Calculated properties

bare Mo(110) surface, band of the C-H stretch of CH2 bonded to C and three Mo (the lower in wavenumber of 2 such; one mode per cell) at the reacting site after the step Et* → CH2=CH2* + H* (earlier: Et is adsorbed alone), cell area 1.1 nm² by rev-vdW-DF2 (remark: not checked against measurements; the product may have lower forms) => IR band intensity per simulation cell (electric field along the surface normal) 0.4 km/mol
Ru(Me-amd)2(CO)2 adsorbed on Al-terminated RuAl(100) precovered with 14.9 Al per nm², 1.61 nm² cell, Me-amd: N,N'-dimethylacetamidinate by rev-vdW-DF2 (remark: this method missed its lab check on clean surfaces; the surface itself rearranges; the layer is metastable; it binds differently on the clean surface) => change in adsorbate binding energy from the clean surface (positive = weakened, negative = strengthened) -0.04 eV
SiHN(CH3)2* → SiN(CH3)2* + H* on Si/Ti-terminated Ti5Si3(0001) by harmonic transition-state theory on RPBE//rev-vdW-DF2 (remark: the program warned about an electronic state; the barrier may be too low, as DFT didn't follow the whole path) => log₁₀ of the forward rate constant kf (s⁻¹) at 200 °C 5.6, log₁₀ of the forward rate constant kf (s⁻¹) at 300 °C 7.0, log₁₀ of the forward rate constant kf (s⁻¹) at 400 °C 7.9, log10 kb (s⁻¹ per site, unit coverages) at 300 °C 1.6
In-Zn-O in the amorphous phase (In:Zn at. ratio 1:1), O atom (bonded to 4 In; 3.92 Å from the defect) at an O vacancy holding one H (charge +1; as H on metal; the missing O was bonded to 1 In and 3 Zn; nearest metals Zn at 2.0 Å, In at 2.2 Å, Zn at 2.3 Å, In at 3.0 Å and Zn at 3.1 Å) by HSE06 on r²SCAN geometries (remark: such values missed their lab check; a learned potential made the glass; includes a lasting rearrangement of the glass) => nuclear quadrupole coupling constant C_Q of ¹⁷O -2.04 MHz
diamond (C), O_{C}–Mg_{C} pair, charge 0, spin 1, about Cs symmetry, nucleus: O with 2 C at 1.42 Å and 1 Mg at 1.73 Å, part of the defect, 2.08 Å from the atom with the most spin by HSE06 (remark: the ground state is unsure) => p-projected spin magnetization within the atom's PAW sphere 0.066 electrons
SiO2 (P42/mnm), (001) surface, rutile-type structure, 16.0 Å slab, relaxed in the 1×1 cell, cut between atomic planes 1.33 Å apart, with Si and O outermost on both sides, for the Si atom 1.27 Å below the outermost atom by r²SCAN (remark: may depend on the slab's thickness) => vertical shift from the bulk lattice site (positive towards the vacuum) 0.19 Å, in-plane displacement from the bulk position 0.00 Å, net Bader charge 3.25 e, minimum Si-O distance 1.768 Å
short-circuited Mo(110)/Hf0.5Zr0.5O2(001)/Mo(110) capacitor with a polar Pca2_1 film, 8 cation planes, ordered alloy film, bcc Mo strained in-plane to the film, monodomain with abrupt interfaces, P from cubic fluorite, top electrode's first atomic layer swapped entirely for Al, down-polarized (away from the top interface) by PBEsol on r²SCAN+rVV10 geometries (remark: not checked against measurements; an electrode reconstructed) => n-type barrier-height shift at the top interface compared with the unmodified one -0.30 eV
a free-standing (101) film of 8 cation layers cut from non-polar orthorhombic (Pbcn) Hf0.5Zr0.5O2, indexed on a 4.9 × 5.7 × 5.2 Å cell, Hf and Zr in alternate planes, with 3 H2O taken up on each face per 41 Å² cell by one-shot HSE06 on r²SCAN+rVV10 orbitals and geometries (remark: this method missed its lab check; sensitive to the arrangement of H; the k-mesh can miss a band edge) => E_vac − E_VBM(bulk) averaged over both surfaces 7.09 eV
HCl adsorbed on Al-terminated θ-CuAl2(001) precovered with 19.2 H per nm², 1.46 nm² cell by RPBE//rev-vdW-DF2 (remark: the same calculation in rev-vdW-DF2 missed its lab check on clean surfaces) => adsorption energy, with more negative values meaning stronger binding 0.02 eV
O_i point defect near the SiO2-on-Si3N4 interface, 1.4 Å deep in the amorphous Si3N4 measured from interface #2, number of Si bonds 2 for charge +2 e and 2 for charge -2 e by TASK (remark: one site in one model; a metastable level in HSE06; the glass itself may hold the carrier; its depth differs with its charge; the same calculation in HSE06 missed its lab check) => defect level (0/-1) above EV of a-Si3N4 0.74 eV, defect level (-1/-2) above EV of a-Si3N4 0.09 eV
atomic I on acac-precovered Ru(0001) (2.5 acac/nm²), 1.59 nm² cell, acac: acetylacetonate by rev-vdW-DF2 (remark: this method missed its lab check on clean surfaces; the clean surface's cell may differ in width) => change in adsorbate binding energy from the clean surface (positive = weakened, negative = strengthened) 0.30 eV
In_3 cluster on a 1T-HfS2 monolayer, lowest-energy non-flat-lying structure by r²SCAN+rVV10 => shortest intracluster In–In distance 3.13 Å, shortest adsorbate–S(surface) distance 2.66 Å, net Bader charge of the cluster 1.69 e, ms of the cluster (Hirshfeld, net) 0.0 μ_B, cluster adhesion energy referenced to the unrelaxed gas-phase cluster in its supported shape (positive means bound) 2.40 eV
substitutional O on the site of a threefold N with two Ga and one Al neighbours, near the Si3N4/polar Al0.25Ga0.75N interface, N-face Al0.25Ga0.75N(000-1)/Si3N4, interface no. 2, 1.0 Å on the Al0.25Ga0.75N side by r²SCAN (remark: one site in one model; the defect moves or rebonds away from this site; not checked against measurements) => energy of the passivation reaction with O2 and N2 molecules as atom reservoirs, Fermi level at the mid-gap of Al0.25Ga0.75N, exothermic < 0 -3.56 eV
non-crystalline La2Si2O7, one Ne atom, at one cell's bottleneck, in a ring of 3 La, 1 Si and 4 O atoms, centred 1.3 Å from the nearest atom of the undisturbed glass, closest contact Ne to O 2.42 Å by PBE0-D3(BJ) on r²SCAN+rVV10 geometries (remark: not checked against measurements; a learned potential made the glass; bonds of the glass change) => permeation activation energy EP (maximum along the most favorable pathway through the glass, measured from the free gas) 1.54 eV
ferroelectric orthorhombic HfO2, Ta_{Hf}–Al_{Hf} pair, charge +1, spin 1/2, about C1 symmetry, nucleus: Ta with 7 O at 1.93 to 2.26 Å, part of the defect, 4.19 Å from the atom with the most spin by DD-PBE0 on HSE06 geometries (remark: the electron may be partly the host's own) => spin density integrated over the atom's Voronoi cell 0.000 electrons
(001)-(2×1) surface of Ge, clean away from the reaction site, reaction SiCl3* → SiCl2* + Cl* (decomposition of an adsorbed fragment; the group's Cl moves to a surface Ge atom that is two bonds from its site, and its Si atom bonds to a surface Ge atom that is two bonds from its site) at the two atoms of one dimer (Ge-SiCl3 and Ge-Cl), 2.56 nm² surface cell by r²SCAN+rVV10 (remark: the saddle may be that of another motion) => zero-point energy correction to the activation energy -0.02 eV